Relaxed structures from a DFT study of Mn on Al's site at the Al core of the 90° Shockley partial in AlAs (F-43m)

They can include metastable forms and reference structures, such as a clean host or a free molecule. Learned potentials proposed many of the starting structures, and made any amorphous part.

The defect in the dipole's cell (Al287As288Mn, charge +2, net moment 4 μB), relaxed in r2SCAN:
576
Lattice="19.6482 -19.728 0.0167 22.0094 19.728 -0.0284 0 0 16.0645" pbc="T T T"
As 10.989 -10.283 0.022
As 17.979 -10.269 0.007
Al 20.304 -9.453 0.005
As 20.334 -6.988 0.008
As 27.227 -6.999 0.006
Al 8.613 -6.156 0.013
Al 22.656 -6.166 0.004
Al 29.535 -6.207 0.027
As 8.532 -3.692 0.013
As 22.777 -3.7 0.003
As 29.599 -3.74 0.021
Al 3.841 -2.865 0.002
Al 25.102 -2.867 -0.005
Al 8.055 0.454 -0.001
As 35.488 2.832 0.004
As 21.171 2.874 -0.005
As 14.376 3.079 0
Al 23.512 3.712 -0.007
Al 16.69 3.786 0.022
As 30.651 6.106 0.038
As 16.752 6.221 0.018
As 23.628 6.17 0
Al 12.169 7.031 0.001
Al 19.057 7.016 0.008
Al 25.961 6.982 0.004
Al 32.991 6.956 0.002
As 25.998 9.447 -0.001
As 12.16 9.459 0.005
As 19.072 9.466 0.01
Al 14.465 10.244 0.037
Al 21.374 10.292 -0.002
Al 28.326 10.265 0.01
As 28.301 12.734 -0.007
As 21.334 12.752 -0.009
Al 16.727 13.497 -0.001
Al 23.643 13.574 -0.014
Al 30.634 3.625 0.099
As 14.434 12.685 0.08
Al 31.919 -3.012 0.232
Al 13.987 0.701 0.161
As 32.477 -0.606 0.744
As 34.784 -0.611 1.744
Al 11.404 0.613 1.733
As 12.257 -3.643 1.917
As 28.833 -0.472 1.944
Al 24.333 0.426 1.932
Al 39.359 0.436 1.944
As 22.046 19.314 1.935
As 17.004 -16.841 2.001
Al 19.32 -16.015 2
As 19.19 -13.557 2.008
As 26.079 -13.52 1.989
Al 14.485 -12.766 2.016
Al 21.502 -12.74 2.003
As 14.475 -10.281 2.011
As 21.456 -10.28 2.009
As 28.341 -10.263 2.006
Al 23.764 -9.458 2.006
Al 30.651 -9.5 2.022
Al 9.824 -9.429 2.034
Al 16.81 -9.446 2.014
As 30.641 -7.071 2.023
As 16.842 -6.968 2.016
As 23.785 -6.998 2.01
As 9.835 -6.936 2.022
Al 19.183 -6.159 2.013
Al 26.092 -6.184 2.01
Al 12.188 -6.123 1.976
As 5.046 -3.676 2.022
As 19.3 -3.69 2.012
As 26.184 -3.722 2.004
Al 35.151 -3.041 2.017
Al 21.648 -2.865 2.003
Al 28.491 -2.93 2.018
Al 7.369 -2.805 2.042
Al 14.658 -2.845 1.991
As 15.11 -0.398 2.033
As 21.964 -0.41 1.978
Al 4.691 0.424 2.016
Al 17.448 0.437 2.01
As 4.256 2.866 1.986
As 17.752 2.882 2.019
As 24.677 2.873 1.992
As 10.987 2.988 1.985
Al 34.207 3.579 2.017
Al 20.067 3.713 2.013
Al 27.05 3.675 2.001
Al 6.507 3.768 1.962
Al 13.263 3.834 2.03
As 27.135 6.142 2.008
As 34.156 6.074 2
As 20.176 6.169 2.014
As 13.301 6.259 2.023
Al 29.483 6.947 2.049
Al 8.719 7.03 1.971
Al 15.613 7.014 2.03
Al 22.488 7.002 2.011
As 29.51 9.432 2.019
As 15.617 9.452 2.04
As 22.524 9.464 2.008
Al 17.916 10.268 2.019
Al 24.842 10.287 2.007
As 17.875 12.72 2.017
As 24.816 12.754 1.998
Al 20.166 13.557 2
Al 27.137 13.585 2.002
As 20.052 16.016 1.981
Al 22.341 16.855 1.972
Al 32.933 -6.293 2.129
As 7.086 -0.344 2.103
As 31.767 2.779 2.154
As 32.889 -3.858 2.27
Al 31.069 0.412 2.476
As 11.861 -0.459 3.859
As 38.146 -0.416 3.9
Al 27.675 0.414 3.897
Al 35.758 0.42 3.878
As 20.461 -16.852 4.011
Al 22.759 -16.023 4.013
As 15.69 -13.564 4.019
As 22.641 -13.569 4.016
Al 18.018 -12.738 4.016
Al 24.934 -12.739 4.014
As 10.993 -10.294 4.033
As 17.981 -10.272 4.019
As 24.888 -10.29 4.018
Al 20.305 -9.456 4.018
Al 27.185 -9.484 4.015
Al 13.319 -9.427 4.022
As 20.332 -6.99 4.019
As 27.18 -7.047 4.02
As 13.338 -6.938 4.014
Al 29.494 -6.328 4.028
Al 22.653 -6.169 4.018
Al 15.687 -6.125 4.027
Al 8.679 -6.043 4.031
As 29.482 -3.911 4.011
As 36.29 -3.762 4.045
As 22.764 -3.705 4.013
As 15.78 -3.645 4.039
As 8.704 -3.52 4.03
Al 3.799 -2.878 4.013
Al 18.165 -2.855 4.026
Al 25.086 -2.882 4.008
Al 11.172 -2.836 3.97
As 3.47 -0.424 3.969
As 25.363 -0.424 3.977
Al 1.146 0.423 3.97
Al 20.859 0.424 4.016
As 28.203 2.834 4.032
As 14.343 2.891 4.005
As 21.192 2.873 4.015
As 35.471 2.86 4.003
As 7.573 3.018 3.994
Al 16.642 3.715 4.03
Al 23.528 3.708 4.005
Al 37.817 3.702 3.978
Al 9.853 3.831 4.012
As 16.728 6.166 4.032
As 23.643 6.171 4.012
As 9.862 6.262 3.979
Al 32.993 6.944 4.016
Al 12.159 7.045 4.027
Al 19.034 6.986 4.022
Al 25.975 6.993 4.014
As 19.058 9.44 4.022
As 12.153 9.475 4.026
As 26.02 9.466 4.011
Al 21.36 10.274 4.015
Al 28.351 10.302 4.019
As 21.32 12.733 4.007
As 28.357 12.791 4.005
Al 16.727 13.51 4.032
Al 23.626 13.557 4.001
As 23.505 16.016 3.985
Al 18.89 16.857 3.979
As 18.489 -0.403 4.059
Al 14.11 0.439 4.108
Al 30.619 3.619 4.149
As 30.647 6.099 4.08
Al 14.468 10.227 4.054
As 14.451 12.66 4.094
Al 8.06 0.622 4.222
Al 31.694 -3.036 4.272
As 31.172 -0.619 4.807
Al 10.35 0.63 5.417
As 28.855 -0.617 5.779
As 34.816 -0.475 5.918
Al 39.321 0.424 5.926
As 16.979 -16.85 6.02
Al 19.302 -16.024 6.024
As 19.179 -13.564 6.03
As 26.07 -13.524 6.038
Al 14.522 -12.728 6.033
Al 21.493 -12.746 6.031
As 14.493 -10.255 6.031
As 21.447 -10.285 6.031
As 28.338 -10.257 6.026
Al 23.756 -9.468 6.031
Al 30.645 -9.48 6.048
Al 9.827 -9.43 6.038
Al 16.825 -9.437 6.029
As 16.855 -6.967 6.029
As 23.769 -7.011 6.031
As 9.838 -6.937 6.033
Al 19.193 -6.158 6.03
Al 26.078 -6.216 6.033
Al 12.182 -6.094 6.038
As 26.143 -3.763 6.026
As 5.005 -3.716 6.013
As 19.311 -3.694 6.03
Al 28.453 -3.037 6.008
Al 21.655 -2.867 6.026
Al 35.129 -2.938 6.035
Al 7.312 -2.833 6.012
As 6.751 -0.429 6.02
As 21.97 -0.414 6.029
Al 4.481 0.411 6.024
Al 24.309 0.437 6.005
As 4.226 2.87 6.013
As 17.746 2.868 6.035
As 24.662 2.881 6.022
As 10.992 2.951 5.958
Al 20.062 3.701 6.024
Al 27.021 3.697 6.019
Al 34.287 3.691 6.047
Al 6.487 3.759 6.024
Al 13.269 3.761 6.009
As 13.296 6.203 6.014
As 20.172 6.16 6.027
As 27.126 6.159 6.028
As 34.205 6.154 6.022
Al 8.711 7.033 5.995
Al 15.6 6.994 6.039
Al 22.486 6.99 6.02
As 29.508 9.447 6.033
As 22.517 9.45 6.021
Al 17.913 10.25 6.03
Al 24.835 10.27 6.018
As 17.879 12.698 6.028
As 24.799 12.732 6.007
Al 20.163 13.558 6.012
Al 27.117 13.555 6.005
As 20.043 16.02 5.991
Al 22.332 16.857 5.988
As 22.03 19.318 5.953
As 30.639 -7.046 6.056
Al 32.942 -6.285 6.112
As 12.241 -3.604 6.055
Al 14.642 -2.802 6.075
Al 17.356 0.428 6.095
Al 29.472 6.969 6.064
As 15.612 9.436 6.058
As 32.909 -3.847 6.197
As 14.978 -0.352 6.231
As 31.949 2.834 6.171
Al 32.598 0.456 6.483
As 10.199 -0.42 7.667
Al 10.822 -2.8 7.948
Al 27.917 0.419 7.915
Al 35.975 0.398 7.882
Al 9.874 3.799 7.947
As 20.462 -16.854 8.037
Al 22.762 -16.026 8.044
As 15.691 -13.56 8.043
As 22.65 -13.566 8.042
Al 18.017 -12.734 8.041
Al 24.943 -12.722 8.05
As 17.98 -10.268 8.041
As 24.907 -10.269 8.044
Al 20.303 -9.451 8.04
Al 27.211 -9.457 8.042
Al 13.32 -9.431 8.043
As 20.332 -6.985 8.042
As 27.227 -7.002 8.043
As 13.351 -6.947 8.038
Al 8.605 -6.158 8.038
Al 22.654 -6.164 8.04
Al 15.701 -6.147 8.045
As 36.282 -3.787 8.024
As 8.516 -3.7 8.023
As 22.774 -3.697 8.037
Al 3.807 -2.878 8.025
Al 18.181 -2.871 8.05
Al 25.099 -2.866 8.029
As 25.524 -0.418 7.953
As 38.285 -0.429 7.968
Al 1.121 0.417 8.03
Al 7.914 0.383 7.985
Al 20.849 0.424 8.036
As 35.488 2.831 8.039
As 7.646 2.857 7.984
As 21.18 2.872 8.038
As 28.235 2.856 8.005
As 14.399 3.009 8.028
Al 23.515 3.71 8.031
Al 37.817 3.706 8.015
Al 16.683 3.767 8.037
As 9.857 6.232 7.989
As 16.752 6.206 8.044
As 23.63 6.167 8.034
Al 12.157 7.02 8.01
Al 19.051 7.009 8.035
Al 25.962 6.979 8.037
Al 32.992 6.956 8.033
As 25.996 9.442 8.031
As 12.155 9.451 8.023
As 19.067 9.459 8.04
Al 21.368 10.284 8.028
Al 28.324 10.26 8.041
As 21.323 12.743 8.022
As 28.295 12.726 8.019
Al 16.724 13.495 8.03
Al 23.629 13.562 8.015
As 23.51 16.021 7.998
Al 18.892 16.835 8.006
As 10.991 -10.283 8.051
Al 29.533 -6.206 8.058
As 15.815 -3.68 8.055
As 29.599 -3.74 8.052
As 3.463 -0.425 8.075
As 18.509 -0.421 8.071
Al 30.634 3.625 8.129
As 30.652 6.106 8.069
Al 14.459 10.24 8.063
As 14.431 12.682 8.109
Al 31.919 -3.012 8.263
Al 13.9 0.625 8.299
As 32.48 -0.606 8.774
Al 11.552 0.641 9.396
As 34.784 -0.612 9.777
As 10.995 2.99 9.934
As 17 -16.843 10.042
Al 19.315 -16.015 10.046
As 19.188 -13.558 10.046
As 26.101 -13.573 10.041
Al 21.499 -12.739 10.047
As 14.476 -10.283 10.05
As 21.456 -10.279 10.046
As 28.346 -10.287 10.044
Al 23.764 -9.456 10.049
Al 30.651 -9.505 10.046
As 23.786 -6.997 10.045
As 9.835 -6.935 10.043
Al 26.094 -6.186 10.045
Al 12.166 -6.045 10.011
As 5.011 -3.7 10.038
As 26.185 -3.723 10.036
As 12.194 -3.529 9.954
Al 35.151 -3.043 10.049
Al 7.332 -2.863 10.046
Al 21.653 -2.866 10.044
Al 14.637 -2.834 10.045
As 28.834 -0.473 9.973
As 21.985 -0.413 10.03
Al 24.346 0.426 9.973
Al 39.347 0.434 9.998
As 4.285 2.864 10.029
As 24.681 2.873 10.029
Al 34.206 3.579 10.05
Al 6.571 3.7 10.007
Al 20.057 3.708 10.047
Al 27.053 3.675 10.036
Al 13.24 3.874 9.975
As 27.136 6.142 10.041
As 34.154 6.074 10.033
As 20.171 6.165 10.045
As 13.301 6.29 10.034
Al 8.735 7 10.017
Al 15.614 7.025 10.044
Al 22.483 6.997 10.041
As 22.517 9.457 10.039
Al 17.917 10.271 10.048
Al 24.834 10.277 10.036
As 17.874 12.722 10.049
As 24.802 12.741 10.026
Al 20.165 13.556 10.032
Al 27.121 13.563 10.025
As 20.048 16.014 10.016
Al 22.337 16.851 10.01
As 22.028 19.309 10.014
Al 14.484 -12.768 10.051
Al 16.812 -9.452 10.052
Al 9.827 -9.428 10.06
As 30.64 -7.075 10.051
As 16.847 -6.977 10.059
Al 19.186 -6.164 10.053
As 19.308 -3.697 10.062
Al 28.493 -2.931 10.051
As 7.037 -0.407 10.113
Al 4.653 0.418 10.063
Al 17.44 0.427 10.103
As 17.742 2.875 10.051
Al 29.484 6.947 10.08
As 29.511 9.432 10.05
As 15.619 9.46 10.066
Al 32.932 -6.295 10.159
As 15.113 -0.413 10.156
As 31.766 2.779 10.186
As 32.889 -3.86 10.301
Al 31.07 0.412 10.506
As 10.989 -0.241 11.782
As 38.134 -0.418 11.945
Al 27.685 0.414 11.931
Al 35.75 0.419 11.915
As 20.484 -16.851 12.049
Al 22.787 -16.028 12.05
Al 24.952 -12.757 12.047
Al 27.194 -9.496 12.05
Al 13.31 -9.413 12.047
As 13.325 -6.915 12.03
As 29.484 -3.915 12.042
As 22.773 -3.707 12.048
As 8.629 -3.607 12.039
Al 3.812 -2.885 12.048
Al 25.093 -2.881 12.042
Al 10.992 -2.732 11.972
As 3.514 -0.428 12.048
As 25.377 -0.425 12.014
Al 1.174 0.425 12.029
Al 8.328 0.497 12.021
Al 13.847 0.577 11.99
As 7.73 2.891 12.021
As 35.466 2.859 12.037
As 14.28 2.984 12.011
Al 16.617 3.733 12.033
Al 23.525 3.707 12.04
Al 37.812 3.699 12.014
Al 9.983 3.767 12.017
As 9.894 6.21 12.023
As 23.638 6.168 12.045
Al 32.992 6.946 12.048
Al 19.031 6.991 12.048
Al 25.97 6.987 12.046
Al 12.167 7.06 12.045
As 26.01 9.456 12.043
Al 21.362 10.276 12.047
As 21.322 12.736 12.04
As 28.332 12.766 12.033
Al 23.629 13.558 12.034
As 23.514 16.018 12.019
Al 18.891 16.857 12.015
As 15.687 -13.568 12.053
As 22.653 -13.573 12.052
Al 18.014 -12.741 12.052
As 10.989 -10.291 12.064
As 17.981 -10.277 12.054
As 24.896 -10.304 12.051
Al 20.304 -9.459 12.053
As 27.184 -7.056 12.053
As 20.338 -6.996 12.054
Al 29.497 -6.333 12.06
Al 22.656 -6.169 12.051
Al 8.652 -6.099 12.052
Al 15.683 -6.133 12.065
As 36.29 -3.761 12.079
As 15.767 -3.657 12.079
Al 18.156 -2.864 12.067
As 18.509 -0.412 12.117
Al 20.877 0.425 12.065
As 28.206 2.835 12.066
As 21.187 2.874 12.051
As 30.646 6.1 12.113
As 16.72 6.181 12.054
As 19.058 9.444 12.052
As 12.153 9.486 12.053
Al 14.471 10.232 12.083
Al 28.34 10.285 12.05
As 14.451 12.663 12.126
Al 16.728 13.512 12.065
Al 30.62 3.62 12.182
Al 31.695 -3.039 12.304
As 31.175 -0.621 12.837
As 28.861 -0.619 13.812
As 14.49 -10.255 14.05
Al 12.158 -6.077 14.044
As 12.16 -3.568 14.03
Al 28.457 -3.039 14.04
Al 7.356 -2.856 14.044
As 34.809 -0.477 13.952
As 7.085 -0.393 13.987
Al 4.692 0.422 14.013
Al 24.323 0.437 14.04
Al 39.326 0.426 13.96
As 4.3 2.866 14.031
As 11.048 2.903 14.037
Al 6.581 3.708 14.032
Al 13.241 3.865 14.042
Al 8.742 7.01 14.027
As 24.809 12.743 14.042
Al 20.171 13.565 14.046
Al 27.131 13.566 14.041
As 20.054 16.026 14.026
Al 22.345 16.86 14.025
As 22.039 19.318 13.991
As 16.984 -16.849 14.05
Al 19.308 -16.025 14.052
As 19.18 -13.566 14.06
As 26.109 -13.565 14.051
Al 14.518 -12.728 14.06
Al 21.494 -12.748 14.058
As 21.449 -10.288 14.062
As 28.349 -10.276 14.059
Al 23.757 -9.467 14.054
Al 30.651 -9.484 14.084
Al 9.824 -9.436 14.074
Al 16.824 -9.443 14.06
As 16.858 -6.976 14.058
As 23.772 -7.011 14.06
As 30.64 -7.05 14.09
As 9.826 -6.945 14.065
Al 32.943 -6.287 14.146
Al 19.195 -6.167 14.06
Al 26.08 -6.216 14.061
As 26.148 -3.764 14.058
As 5.032 -3.696 14.053
As 19.318 -3.704 14.058
Al 21.661 -2.871 14.057
Al 35.128 -2.939 14.068
Al 14.563 -2.837 14.078
As 21.991 -0.42 14.064
As 14.772 -0.336 14.111
Al 17.307 0.476 14.068
As 17.707 2.9 14.054
As 24.663 2.882 14.054
Al 20.05 3.708 14.05
Al 27.023 3.697 14.052
Al 34.283 3.692 14.08
As 20.165 6.166 14.058
As 27.125 6.159 14.061
As 34.202 6.155 14.055
As 13.315 6.282 14.051
Al 15.623 7.025 14.07
Al 22.484 6.994 14.052
Al 29.471 6.968 14.097
As 29.504 9.445 14.066
As 15.623 9.46 14.091
As 22.519 9.456 14.054
Al 17.924 10.263 14.063
Al 24.839 10.277 14.051
As 17.887 12.709 14.061
As 32.908 -3.849 14.23
Mn 11.831 0.5 14.164
As 31.947 2.833 14.204
Al 32.594 0.456 14.517
As 10.376 -0.469 15.944
Al 27.921 0.418 15.948
Al 35.972 0.399 15.911
Al 24.948 -12.721 16.044
As 13.348 -6.955 16.035
As 15.8 -3.669 16.044
As 3.574 -0.404 16.044
As 18.472 -0.415 16.035
As 25.53 -0.42 15.988
As 38.28 -0.429 15.994
Al 1.19 0.422 16.028
Al 20.833 0.428 16.038
As 28.235 2.855 16.037
Al 37.817 3.708 16.042
Al 9.94 3.794 16.001
As 9.878 6.228 16.041
As 23.536 16.037 16.034
Al 18.894 16.836 16.037
As 20.481 -16.854 16.053
Al 22.783 -16.03 16.052
As 15.69 -13.558 16.07
As 22.658 -13.57 16.059
Al 18.017 -12.735 16.07
As 24.909 -10.268 16.058
Al 27.212 -9.453 16.062
Al 13.32 -9.437 16.061
Al 15.695 -6.145 16.059
As 36.284 -3.785 16.056
Al 10.868 -2.877 16.054
Al 18.173 -2.871 16.056
As 7.69 2.896 16.053
